DFT results

With MACE-MPA-0 (machine-learned potential), we obtain for InIrBa2O6 (space group C2/m) (remark: without LO-TO splitting) an ω_max(Γ) of 676 cm⁻¹.

Calculations on TeSe2 (space group Pa-3) with r2SCAN+D3(BJ) yield a density of states N(E) averaged over approximately E_F ± 0.4 eV of 0.315 states/eV per atom and an E − E(P41212) of 63.10 meV per atom.